Calculations on the reaction RuCpEt(CO)2 → C9H9O2Ru* + H* (by C-H scission; RuCpEt(CO)2 = dicarbonyl(cyclopentadienyl)(ethyl)ruthenium) on bare W(110) (1.13 nm² cell) with r²SCAN+rVV10 yield a Bader charge of the reacting W atom at the transition state of 0.64 e, a Bader charge of the reacting C atom at the transition state of -0.38 e and a Bader charge of the reacting H atom at the transition state of -0.22 e.